Calculated properties

* bare monoclinic HfO2(-111), C atom (bonded to H, 2 C and Hf; one of 5 alike) of intact adsorbed HfCp(NMe2)3, coverage 0.76 per nm²: PBEsol ΔSCF on r²SCAN+rVV10 geometries (remark: not checked against measurements) C 1s ΔBE relative to C bound to H, 2 C and Hf in gaseous CpHf[N(CH3)2]3 -0.18 eV
* amorphous SiO2 after drying, with 1.4 free OH/nm² and exposed, strained Si centers, C atom (bonded to 3 H and C; 0.9 Å above the adsorbate-free surface's top heavy atom) of intact adsorbed iPrOH, 0.69 nm⁻² coverage: HSE06 ΔSCF on r²SCAN+rVV10 geometries (remark: not checked against measurements; one small patch, and a learned potential made the glass; the surface is metastable, as it has a lower form; at best metastable, as a reacted form is lower) core-level C 1s binding-energy shift (relative to C bonded to 3 H and C in gaseous iPrOH) 0.69 eV
* Mo(110), with half a layer of O in threefold hollows (2×1), C atom (bonded to 2 H and 2 C; one of 2 alike) of intact adsorbed butanal, coverage 0.89 per nm²: PBEsol ΔSCF on r²SCAN+rVV10 geometries (remark: not checked against measurements) core-level C 1s binding-energy shift (relative to C bonded to 2 H and 2 C in gaseous butanal, 1.52 and 1.52 Å from its heavy neighbours, after adding the adsorbate-free surface's work function) -1.38 eV
* Ru(0001) (clean surface), C atom (in C4H11OSi; bonded to 3 H and Si, and to Ru of the surface) of reacted SiMe3(OEt) (split into C4H11OSi (on Ru) and CH3 (on Ru)), 0.99 nm⁻² coverage: RPBE ΔSCF on r²SCAN+rVV10 geometries (remark: not checked against measurements; other products may be lower) core-level C 1s binding-energy shift (relative to C bonded to 3 H and Si in gaseous SiMe3(OEt), after adding the adsorbate-free surface's work function) -1.30 eV
* OH-terminated amorphous Al2O3 (7.2 OH nm⁻²), C atom (in C2H2; bonded to H and C, and to O of the surface) of reacted C2H2 (turned into C2H3O (with OH from the slab, on Al)), 0.90 nm⁻² coverage: HSE06 ΔSCF on r²SCAN+rVV10 geometries (remark: not checked against measurements; one small patch, and a learned potential made the glass; the surface is metastable, as it has a lower form; other products may be lower) C 1s binding energy shift relative to the C atom bonded to H and C in gas-phase C2H2 -0.36 eV
* bare Si(100) p(2×2) surface with tilted dimers, C atom (in C3H9OSi; bonded to 3 H and Si; one of 3 alike) of reacted SiMe3(OMe) (split into C3H9OSi (on Si) and CH3 (on Si)), 0.85 nm⁻² coverage: PBEsol ΔSCF on r²SCAN+rVV10 geometries (remark: not checked against measurements; other products may be lower) core-level C 1s binding-energy shift (relative to C bonded to 3 H and Si in gaseous SiMe3(OMe)) -0.77 eV